DFT results

Calculations on one triplet O2 molecule in amorphous SiO2 (densified) (at one cell's bottleneck, in a ring of 8 Si and 8 O atoms, centred 1.65 Å from the nearest atom of the undisturbed glass, closest contact O to O 2.43 Å, at the transition state) with r²SCAN+rVV10 (remark: the glass is a bond-switching model; the search can miss sites where the gas takes an electron or reacts) yield an atoms-in-molecules (AIM) net molecular charge of -0.06 e, a retained fraction of the free molecule's spin moment, m/m_free of 0.97, a guest molecule bond length of 1.225 Å, a largest shift in position of a host atom of 1.00 Å, a glass deformation energy E_def of 0.69 eV and a ΔE_strain remaining in the host after gas removal of 0.08 eV.

With r²SCAN+rVV10, we obtain for one H2 molecule in amorphous organosilicate dielectric (SiCOH) averaging 0.33 methyl groups per silicon atom (simulated as Si30C10O55H30) (most stable site in a single supercell, center 2.77 Å from the nearest unperturbed host atom, shortest guest–host distance d(H–H) = 2.82 Å, static) (remark: the glass is a bond-switching model) an atoms-in-molecules (AIM) net molecular charge of 0.01 e, a guest molecule bond length of 0.746 Å, a largest shift in position of a host atom of 0.06 Å and a glass deformation energy E_def of 0.00 eV.